Computed values

Formula & Space group & System & Theory & Result \\
\hline
orthorhombic PdSn & - & - & r²SCAN, for the best-conducting or the mean polarisation & energy of the first plasmon for the polarisation of highest conductivity or averaged over polarisations 15.07 eV \\
Cs3Mn2GeCl9 & P63/mmc & - & r²SCAN+rVV10, averaged at 300 K & direction-averaged hole mass 1.79 mₑ \\
NaBiP2Se6 & P2_1 & - & DFT (r2SCAN) & E_form -0.44 eV atom⁻¹ \\
BaS2 (barium disulfide) & I4/mcm & gap: HSE06, wavelength: 589, thickness: 500 & an independent-particle absorption spectrum (r²SCAN, shifted to HSE06's gap) & calculated absorption onset offset E_onset − E_g 0.51 eV; index of refraction at 589 nm 2.32; 589 nm birefringence 0.195 \\